Calculated properties

When an O atom (bonded to 2 In and 1 Ga; to 2 In, 1 Ga and 1 Zn without the defect; 3.49 Å from the defect) at interstitial H (charge -1; as a hydroxyl; nearest metals Ga at 2.6 Å, Ga at 2.6 Å, Zn at 3.1 Å, Zn at 3.1 Å and Zn at 3.2 Å) in InGaZnO$_{4}$ quenched into the amorphous state at 3 K ps⁻¹ is calculated with r²SCAN (remark: such values missed their lab check; a learned potential made the glass; metals trap two of the electrons, and in HSE06 such forms are almost never as stable as charge +1; includes a lasting rearrangement of the glass), the ¹⁷O quadrupole coupling C_Q (eQV_zz/h) is 2.46 MHz and the electric field gradient asymmetry parameter is 0.79.